{"formula": "LiPN2", "sg": "I-42d", "case": "(110) surface, 4.8 Å film", "xc": "HSE06@PBE", "calculated lowest direct band-gap energy E_dir [eV]": 4.292}
{"formula": "ordered CdSe0.5S0.5", "sg": "P-4m2", "xc": "Stillinger-Weber (force field)", "volume per atom [A^3/atom]": 26.2}
{"formula": "CSi7", "sg": "P-4m2", "case": "magnesium substituting for silicon (site 2 of 4), site fraction 1/28", "xc": "PW91", "remark": "doubtful", "N(E) within ~0.4 eV of E_F [states/eV per atom]": 0.133}
{"formula": "W7Ti", "sg": "P2/m", "case": "zirconium substituting for titanium, site fraction 1/4", "xc": "PET-MAD-S 1.6 (machine-learned potential)", "substitution energy [eV]": 0.84}
{"formula": "FeMnP2Te6", "sg": "R3", "case": "two-dimensional (2D) nanosheet, 2-layer", "xc": "HSEsol", "largest atomic spin magnetic moment [μ_B]": 4.063}
{"formula": "Ca2PtZn", "sg": "Amm2", "case": "(010) surface, 8.5 Å film", "xc": "PBEsol", "N(E) within ~0.2 eV of E_F [states/eV per atom]": 0.533}
{"formula": "Tl9ScYLa", "sg": "P3m1", "xc": "MACE-MPA-0 (machine-learned potential)", "G_Hill [GPa]": 18.17, "Young's modulus (Voigt–Reuss–Hill average) [GPa]": 48.00, "highest zone-center phonon frequency of the computed cell [cm^-1]": 117.4, "energy relative to the composition-weighted average of La2ScTl9 and Y2ScTl9 in their P-3m1 forms [meV/atom]": -0.004}
{"formula": "stishovite (SiO2)", "sg": "P42/mnm", "case": "(100) surface, 4.2 Å film", "lab value": "SiO2 (amorphous): mean surface energy 0.26 J/m² (296 K, total surface energy, anhydrous, heat of solution)", "xc": "RPBE", "remark": "doubtful: it includes the strain energy of another functional's geometry", "surface energy per unit area [J/m2]": 0.66}